Simulation summary

the aqueous conversion of [WO2(C2H2O3)(OH)]⁻ (distorted square pyramidal, singlet, ligand bound by 1 alcohol O and 1 carboxyl O) to [WO(C2H2O3)(OH)3]⁻ (octahedral, singlet, ligand bound by 1 alcohol O and 1 carboxyl O), balanced by liquid water; ligand, in any protonation state: glycolate / r2SCAN-D4/SMD//B3LYP-D4 with no outer waters (remark: not checked against measurements) / standard Gibbs energy change at 25 °C: 16.2 kJ/mol
monoclinic HfO2, Cu–S defect pair (Cu_i–S_O), charge 0, spin 1/2, on the O site with 3 Hf at a mean 2.08 Å, about C1 symmetry, nucleus: O with 1 Cu at 1.98 Å and 3 Hf at 2.10 to 2.18 Å, 1.98 Å from the atom with the most spin / r2SCAN on HSE06 geometries (remark: this charge is never the stable one) / quadrupole coupling eQVzz/h of ¹⁷O: -1.94 MHz / net spin on the atom (in its Voronoi cell): 0.061 electrons
Ni(cyclo[C(CHCH3)CHCHCHCH]) adsorbed on Ni-terminated δ-Ni2Si(100) (axes b < a < c) precovered with 15.3 Si per nm², surface cell area 1.05 nm² / rev-vdW-DF2 (remark: this method missed its lab check on clean surfaces; it binds differently on the clean surface) / change in adsorption energy from the clean surface (positive if weaker): 0.70 eV
amorphous indium zinc oxide with an atomic In:Zn ratio of 1:5, O atom (bonded to 2 In and 2 Zn; 3.97 Å from the defect) at interstitial H (charge +1; as a hydroxyl; nearest metals Zn at 2.3 Å, Zn at 2.4 Å, Zn at 2.8 Å, Zn at 2.8 Å and Zn at 2.8 Å) / LAK on r2SCAN geometries (remark: such values missed their lab check; a learned potential made the glass) / quadrupole coupling C_Q of ¹⁷O: -2.23 MHz
amorphous W60Si15C25, melt-quenched / r2SCAN on PBEsol geometries (remark: a learned potential made the glass) / density of states at the Fermi level: 0.45 states/(eV atom)
a 6-layer stack of WSe2 in AbA CaC BcB CaC AbA BcB stacking, sites lettered from the bottom, anions in capitals / LDA (remark: not checked against measurements) / valence band maximum relative to the vacuum above: -5.161 eV / conduction band minimum relative to the vacuum above: -4.238 eV
vertical heterostructure of one SnSe2 monolayer on one polar α-In2Se3-type In2Te3 monolayer, 2×2 over √3×√3 cells with 30° rotation, polar layer strained, change upon polarization switching from away from SnSe2 to toward SnSe2 / optB86b-vdW (remark: not checked against measurements; rough, as the gap is nearly or fully closed; sensitive to the choice of valence shells) / change in energy: 0.38 meV/Å²
clean Ag(111), reaction Ti(NMe2)4 → Ti(NMe2)3* + NMe2* (dissociative adsorption), 1.15 nm² surface cell / rev-vdW-DF2//r2SCAN+rVV10 (remark: r2SCAN+rVV10 missed its lab check on barriers) / activation barrier (from the adsorbed state): 1.23 eV / transition-state energy (relative to the separated reactants): 0.46 eV / reverse barrier: 0.49 eV / overall barrier (largest rise from any state to a later one): 1.23 eV
HF-mediated Si–Ge bond scission in the SiGe model cluster Si(GeH3)(OH)2-GeH3 in water, with 2 extra explicit water molecules and 1 M etchant, via an associative route / PBE0-D3(BJ)/SMD//B3LYP-D4 (remark: this method missed its lab check; the change with temperature is unreliable; ωB97M-V's barriers for Ge and SiGe are far above those from measured etch rates) / log10 of the Eyring rate per bond in s⁻¹ (80 °C, 1 mol/L of etchant): 1.2
initially bare Al(111), then modified (added Br: 4.8 per nm²), recoil ejection of Br from the surface, kick along the outward normal to the Br atom, which has 1 Br-Al bond to the surface and is outermost, 0.83 nm² cell at 0 K, one trajectory after a recoil of 3.912 eV / r2SCAN molecular dynamics / gain in potential energy (at 16.99 fs): 0.26 eV / gain in potential energy (at 36.05 fs): 0.63 eV / gain in potential energy (at 57.65 fs): 0.93 eV / gain in potential energy (at 81.03 fs): 1.43 eV / gain in potential energy (at 108.3 fs): 1.86 eV / gain in potential energy (at 143.36 fs): 2.28 eV
zinc-blende BN, Mg–C defect pair (Mg_B–C_B), most favourable atomic arrangement for each defect charge / r2SCAN (remark: not checked against measurements) / relaxation volume (charge +1, Fermi level at the valence band top): 8.7 Å³ / relaxation volume (charge +1, Fermi level at the conduction band bottom): 9.2 Å³ / slope of the formation energy with tensile biaxial strain in the (001) plane (charge +1, Fermi level at the valence band top, minimum over orientations): -385 meV/% / slope of the formation energy with tensile biaxial strain in the (001) plane (charge +1, Fermi level at the valence band top, maximum over orientations): -308 meV/% / slope of the formation energy with tensile strain under uniaxial stress along [110] (charge +1, Fermi level at the valence band top, minimum over orientations): -203 meV/% / slope of the formation energy with tensile strain under uniaxial stress along [110] (charge +1, Fermi level at the valence band top, maximum over orientations): -144 meV/%
beta-Si3N4, Nb-on-Si substitution (Nb_Si), charge 0, spin 1/2, about Cs symmetry, nucleus: N with 2 Si at 1.71 Å and 1 Nb at 2.02 Å, 2.02 Å from the atom with the most spin / r2SCAN on HSE06 geometries (remark: in a test radical the isotropic part was over 25% off the all-electron value) / isotropic ¹⁴N hyperfine coupling a: 1.22 MHz / axial ¹⁴N hyperfine coupling b (A∥ = a + 2b): 2.60 MHz
MoCl5 adsorbate on Si-terminated Mo3Si(110) bearing 17.7 Mo atoms nm⁻², surface cell area 1.35 nm² / RPBE//rev-vdW-DF2 (remark: the same calculation in rev-vdW-DF2 missed its lab check on clean surfaces; an adsorbed state may be short-lived; it may split as it lands) / adsorption energy (negative if bound): -5.97 eV
monoclinic ZrO2 (P21/c), Ge on Zr's site next to Nb on Zr's site, charge -2, spin 1/2, about C1 symmetry, nucleus: Zr with 7 O at 2.05 to 2.28 Å, 3.42 Å from the atom with the most spin / DD-PBE0 on HSE06 geometries (remark: hardly checked against measurements for such a metal; the isotropic part lacks core polarization) / axial ⁹¹Zr hyperfine coupling b (A∥ = a + 2b): -0.53 MHz
Si0.5Ge0.5(100), with OH on each dimer's Si and H on its Ge, on alternate sides of the row, O atom (in C5H2F6O2; bonded to C, and to Si of the surface; accepting an H bond from O) of reacted hexafluoroacetylacetone (enol) (inserted into a surface Ge-Si bond), coverage 0.82 per nm² / r2SCAN ΔSCF on r2SCAN+rVV10 geometries (remark: its lab check passed, but had no case like this; one random arrangement of the alloy; other products may be lower) / core-level O 1s binding energy (from the vacuum level of the adsorbate-free surface, calibrated to one measured line): 536.68 eV
surface reaction CH3CH(CH3)OH(ad) → CH3CH(CH2)OH(ad) + H(ad) on ethylbenzene-modified Mo(110) (1.7 molecules nm⁻²), 1.75 nm² cell, PhEt: ethylbenzene / r2SCAN+rVV10//rev-vdW-DF2 (remark: the same calculation in rev-vdW-DF2 missed its lab check on clean surfaces' barriers; the search may have missed a lower arrangement of the layer; any barrier to entering the layer is left out) / energy of the transition state relative to the gas-phase reactant: -0.16 eV
amorphous InGaZnO4 (a-InGaZnO4), Zn atom (bonded to 4 O; 3.91 Å from the defect) at an O vacancy with one H 3.5 Å away (charge -1; as H on metal; the missing O was bonded to 3 In and 1 Ga; the metals nearest to the vacant site are In at 1.6 Å, In at 1.8 Å, In at 2.2 Å, Zn at 3.5 Å and Ga at 3.6 Å) / r2SCAN (remark: not checked against measurements; a learned potential made the glass; metals trap two of the electrons, and in HSE06 such forms are almost never as stable as charge +1; without the cell's charged background, about 0.2 eV higher per unit of positive charge; with the core hole its sign may differ) / initial-state Zn 1s binding-energy shift (relative to its element's mean in the defect-free film): -0.09 eV / initial-state Zn 1s binding-energy shift (relative to the same atom without the defect): -0.10 eV
near-interfacial V_O defect containing 2 added H atoms, a-La2O3 on a-SiO2, 1.6 angstroms inside the SiO2 (amorphous) from interface 1 / HSE06 (remark: one site in one model; a metastable level; the passivant doesn't stay bonded at the defect; its depth differs with its charge; this method missed its lab check) / transition level above valence band of amorphous La2O3 (+2/+1): 4.53 eV
amorphous indium gallium oxide with an atomic In:Ga ratio of 3:1, In atom (neighbours O at 2.07, 2.10, 2.13, 2.22 and 2.23 Å; nearest metal Ga at 2.89 Å; 2.35 Å from the defect) at an O vacancy (charge +1; the missing O was bonded to 2 In and 1 Ga; nearest metals Ga at 1.7 Å, In at 2.3 Å, In at 2.4 Å, In at 3.1 Å and Ga at 3.5 Å) / HSE06 on r2SCAN geometries (remark: a learned potential made the glass; this form is never the stable one in HSE06) / net s spin on the atom (in its PAW sphere): 0.005 electrons / net p spin on the atom (in its PAW sphere): 0.008 electrons / net d spin on the atom (in its PAW sphere): 0.006 electrons
Al(CH3)2Cl adsorbed on Al-terminated RuAl(100) precovered with 1.9 tmm per nm², 1.07 nm² cell, tmm: trimethylenemethane / rev-vdW-DF2 (remark: this method missed its lab check on clean surfaces) / adsorption energy (negative if bound): -1.79 eV / change in adsorption energy from the clean surface (positive if weaker): -0.02 eV
amorphous InGaZnO4 with an amorphous Al2O3 overlayer, Al atom (bonded to 4 O at 1.72 to 1.87 Å; bonded to the added O; 3.8 Å into the amorphous Al2O3 from the interface) at interstitial O (charge 0; 2.3 Å into the amorphous Al2O3 from the interface) in a stack / r2SCAN ΔSCF on HSE06 geometries (remark: atoms' shifts narrowly missed their lab check; one small model of the interface; includes a wider rearrangement of the stack; atoms move off their sites; the frozen core made Al's shifts 12% off in test molecules) / core-level Al 2p binding-energy shift (relative to the mean line inside the amorphous Al2O3 without the defect): 0.35 eV
rutile TiO2 (P42/mnm), Pd on Ti's site, net spin 2 μB at charge +2 and 1 μB at charge +1 / HSE06 (remark: the same atoms are lower as another defect; depends on the cell's size; from an extrapolated curve; such barriers missed their lab check, and real ones can be far lower) / classical capture barrier from the configuration-coordinate curves (electron capture at charge +2): 1.48 eV / Marcus capture barrier (electron capture at charge +2): 1.06 eV
Si2H6 on Ni/Si-terminated NiSi(111) with 1.9 dmap nm⁻² preadsorbed, 1.54 nm² cell, dmap: 1-dimethylamino-2-propoxide / optB88-vdW//rev-vdW-DF2 (remark: the same calculation in rev-vdW-DF2 missed its lab check on clean surfaces; an adsorbed state may be short-lived; the layer has a lower arrangement that the search missed) / adsorption energy (negative if bound): -0.40 eV
clean Co(0001), C atom (in C6H14N; bonded to H, N and 2 C; one of 2 alike) of the adsorbed product of the step SiH3(NiPr2) → SiH3* + NiPr2*, at a coverage of 1.19/nm² / PBEsol ΔSCF on r2SCAN+rVV10 geometries (remark: not checked against measurements; the product may have lower forms) / core-level C 1s binding-energy shift (relative to C bonded to H, N and 2 C in gaseous SiH3(NiPr2), after adding the adsorbate-free surface's work function): -1.09 eV
second intermediate in the aqueous cleavage of the Si-Si bond of SiF2-Si on an edge of a ten-atom cage cut from silicon and capped with H, as on a (100) face (a cluster model of silicon) by HF2⁻ with NH4⁺, 3 further explicit waters, etchant at 1 mol/L, its parts already together, associative path; at this point: with the bond broken and a new group on the center / B3LYP-D4/C-PCM / Si-Si distance (bond to the leaving group): 6.442 Å
quartz (SiO2) (P3221), Cu–Ga defect pair (Cu_i–Ga_Si), charge +1, spin 1/2, about C1 symmetry, nucleus: O with 2 Si at 1.63 to 1.66 Å and 1 Cu at 2.37 Å, 2.37 Å from the atom with the most spin / HSE06 / net p spin on the atom (in its PAW sphere): 0.016 electrons
amorphous Ga2O3 (a-Ga2O3), Ga atom (neighbours O at 1.93, 1.94, 1.95 and 2.09 Å; nearest metal Ga at 2.97 Å; 1.82 Å from the defect) with the most spin in its sphere at an O vacancy holding one H (charge 0; as H on metal; the missing O was bonded to 3 Ga; nearest metals Ga at 1.6 Å, Ga at 1.8 Å, Ga at 2.3 Å, Ga at 3.3 Å and Ga at 3.7 Å) / LAK on r2SCAN geometries (remark: not checked against measurements; a learned potential made the glass; the isotropic part lacks core polarization; this form is never the stable one in HSE06) / isotropic ⁶⁹Ga hyperfine coupling: 2960 MHz / principal ⁶⁹Ga hyperfine value (smallest in size): 2894 MHz / principal ⁶⁹Ga hyperfine value (middle in size): 2897 MHz / principal ⁶⁹Ga hyperfine value (largest in size): 3087 MHz
clean Ru(10-10), ordered monolayer of the thiol C12H26S (R-SH → RS* + ½ H2, R = dodecyl), coverage 4.36 molecules nm⁻², 1 per surface cell / r2SCAN+rVV10 on rev-vdW-DF2 geometries (remark: this kind of calculation missed its lab check; such changes were mostly too negative) / change in work function on coating: -1.01 eV
reaction CoCp2* → Co(cyclo[CCHCHCHCH])(Cp)* + H* on Co/Si-terminated CoSi(100) precovered with 3.8 I per nm², surface cell area 1.56 nm² / harmonic transition-state theory on optB88-vdW//rev-vdW-DF2 (remark: the same calculation in rev-vdW-DF2 missed its lab check on clean surfaces' barriers; the search may have missed a lower arrangement of the layer; any barrier to entering the layer is left out; may be too fast, as any rise to the separated fragments isn't counted) / log10 of the reaction probability per collision from the gas (300 °C, if the layer doesn't block it): 0.0
WSi2 (I4/mmm), P bound to the W vacancy, P coordinated by 7 Si and 1 W / PBEsol on rescaled r2SCAN geometries (remark: not checked against measurements) / binding energy of interstitial P to the vacancy (positive if they attract, without zero-point energy): 4.69 eV / binding energy of interstitial P to the vacancy (positive if they attract, with zero-point energy from r2SCAN): 4.71 eV
amorphous Zr2Al2O7, one H2 molecule, at one cell's lowest site, centred 2.08 Å from the nearest atom of the undisturbed glass, closest contact H to O 1.94 Å, at rest / r2SCAN+rVV10 (remark: a learned potential made the glass; for the intact gas, which may also react with the glass) / harmonic wavenumber of the guest with the glass held still (highest mode): 4040 cm-1 / harmonic wavenumber of the guest with the glass held still (2nd highest mode): 1100 cm-1 / harmonic wavenumber of the guest with the glass held still (3rd highest mode): 720 cm-1 / harmonic wavenumber of the guest with the glass held still (4th highest mode): 660 cm-1 / harmonic wavenumber of the guest with the glass held still (5th highest mode): 570 cm-1 / harmonic wavenumber of the guest with the glass held still (6th highest mode): 530 cm-1
Al4Sb3As (P-43m), interstitial C, an ordered alloy / DD-RSH-CAM (remark: a lower state may be missing; this method missed its lab check on levels) / zero phonon line (hole capture at charge -1): 0.88 eV / relaxation energy (hole capture at charge -1): 0.71 eV